DFT results

We ran rev-vdW-DF2 on SiI adsorbed on Si-precovered Mo(110) with 16.9 Si atoms per nm² (surface cell area 1.12 nm²) (remark: the surface itself rearranges) and found that its shortest bond from adsorbate Si to surface Si is 2.35 Å and its Si-I bond length within the adsorbate is 2.49 Å.